Computed values

MS0 gives substitutional In on the Ge site in GeO$_{2}$ (Pnma) (1/8 substitution) a net spin magnetic moment per cell of 1 μB and a largest local spin magnetic moment μ$_{spin}$ of 0.375 μB.
DFT-r2SCAN gives Ga$_{2}$V (Fddd) a cell volume per atom of 17.0 Å^3/atom.
SevenNet-0+D3(BJ) (machine-learned potential) predicts that a neutral O vacancy in TaSrNO$_{2}$ (I4cm) (supercell size: 40 atoms, reference: pure elements) has a formation energy E$_{f}$ of 6.20 eV.
DFT-HSE06 predicts that a neutral Ti vacancy (site 3 of 3) in Ti$_{5}$NbO$_{12}$ (C2/m) (supercell size: 36 atoms) has a near-Fermi-level density of states (DOS, window half-width ≈ 0.4 eV) of 0.242 states/eV per atom.
DFT-r2SCAN gives AlAg$_{2}$ (P4/nmm) a cell volume per atom of 16.8 Å^3/atom.
DFT-PBEsol gives ZrRb$_{2}$BrCl$_{5}$ (I4mm) a formation energy per atom of -1.98 eV per atom.
HISS predicts that a neutral Cu vacancy (site 1 of 4) in Cu8In3Sn (Cm) (36-atom cell) has a near-Fermi-level density of states (DOS, window half-width ≈ 0.4 eV) of 0.176 states/eV per atom.
DFT-HSE06 predicts that the Al$_{6}$CuAgNi$_{2}$ (11$\bar{2}$0) surface (P3m1) (thickness t = 8.2 Å) has a calculated bandgap of 0.00 eV.
MS1 predicts that a neutral Zr vacancy in TaZr$_{2}$Hf$_{2}$S$_{10}$ (P$\bar{3}$m1) (supercell size: 45 atoms, reference: pure elements) (remark: doubtful: it includes the strain energy of another functional's geometry) has a formation energy E$_{f}$ of 9.95 eV.
HSE12s predicts that the (001) surface of RhTaO4 (P2/c) (7.7 Å film) has an electron affinity χ of 5.09 eV.
DFT-r2SCAN gives the SnNi$_{2}$Y$_{2}$ (010) surface (Immm) (thickness t = 5.6 Å) a near-Fermi-level density of states (DOS, window half-width ≈ 0.2 eV) of 0.697 states/eV per atom.
r2SCAN+D3(BJ) predicts that Zn substituting for Nb in NbIr3 (Pm-3m) (1 in 8) has a near-Fermi-level density of states (DOS, window half-width ≈ 0.4 eV) of 0.476 states/eV per atom.
r2SCAN+D3(BJ) predicts that substitutional Br on the I site (next to 1 Ca and 2 Cd) in CdCaI$_{4}$ (C2/m) (1/24 substitution) has a substitution energy of -0.42 eV.
DFT-PBEsol gives the neutral Y self-interstitial in PtRh$_{2}$Y$_{5}$ (Fmmm) (supercell size: 32 atoms) a near-Fermi-level density of states (DOS, window half-width ≈ 0.4 eV) of 0.829 states/eV per atom.
DFT (LDA) predicts that the NiZnYGe$_{2}$ (100) surface (I$\bar{4}$m2) (thickness t = 8.0 Å) has a near-Fermi-level density of states (DOS, window half-width ≈ 0.2 eV) of 0.538 states/eV per atom.
SOGGA predicts that CoC$_{4}$N$_{2}$H$_{8}$O$_{4}$ (C2/m) has a largest local spin magnetic moment μ$_{spin}$ of 2.597 μB.